Simulation summary

r2SCAN+rVV10 run on orthorhombic Ba₃ScBi₃ intermetallic (space group Cmce) finished: atomic volume = 42.2 Å³ per atom